Simulation summary

When ScPd5Au2 (Pbam) is calculated with r2SCAN, the Sc-site Vzz is 1.05 ×10²¹ V/m², the asymmetry parameter of the electric field gradient at Sc is 0.35, the absolute value of the nuclear quadrupole coupling constant of scandium is 5.57 MHz and the highest pure quadrupole resonance frequency of scandium is 1.18 MHz.
When La2Sc2O5 (Imma) is calculated with r2SCAN, the oxygen 2p occupation number per atom is 4.9 and the centroid of the occupied O 2p PDOS (EF = 0) is -5.60 eV.
We ran r2SCAN on Ba3Pb2PaO9 (P-3m1) and found that its ε2 at 3 eV excluding the intraband (Drude) term is 2.6 and its ε2 at 5 eV excluding the intraband (Drude) term is 2.5.
We ran r2SCAN on Cs6K7 (P63/mmc) and found that its shear modulus G is 1.3 GPa, its elastic modulus (E) is 3.3 GPa, its Poisson's coefficient ν is 0.28, its mass per unit volume is 1.40 g/cm3, its K is 2.5 GPa and its universal anisotropy factor AU is 0.32.